First-principles data

Ba2SeH2 (I4/mmm), +1% biaxial strain in the (100) plane, other dimensions held
functional: DFT (r2SCAN)
lowest optical phonon at the zone centre (negative if imaginary): 69.66 cm⁻¹

Cu2GeHgS2Te2 (C2), biaxially strained by -2% in the (010) plane
functional: PET-OMat-S (machine-learned potential)
lowest optical phonon at the zone centre (negative if imaginary): 33.81 cm⁻¹

AlMg2Zn3 (R-3m), biaxially strained by +1.6% in the (0001) plane
functional: DFT (r2SCAN)
lowest optical phonon at the zone centre (negative if imaginary): 71.79 cm⁻¹

BrI2 (C2), ε = +3% along [010], all other strain components zero
functional: vdW-DF-C09
lowest optical phonon at the zone centre (negative if imaginary): 31.87 cm⁻¹

N (P63/mmc)
functional: HSE06+D3
lowest optical phonon at the zone centre (negative if imaginary): -38.26 cm⁻¹

Mg2Zr2Au2AgZn (P-4m2)
functional: DFT (PBEsol)
lowest optical phonon at the zone centre (negative if imaginary): 43.58 cm⁻¹
resistivity from phonons at 300 K (in the basal plane): 20.02 μΩ cm
resistivity from phonons at 300 K (along c): 22.47 μΩ cm
electron-phonon coupling constant λ: 0.234
electrons' mean free path at 300 K: 10.60 nm

NiO3Zr (R-3), biaxially strained by +1.5% in the (10-10) plane
functional: hybrid DFT (HSE06)
lowest optical phonon at the zone centre (negative if imaginary): 161.6 cm⁻¹

Mg2O7V2 (C2/m), biaxially strained by -1% in the (100) plane
functional: DFT (PBEsol)
lowest optical phonon at the zone centre (negative if imaginary): 55.32 cm⁻¹
mean electronic relative permittivity: 4.405
long-wavelength refractive index (mean over directions): 2.099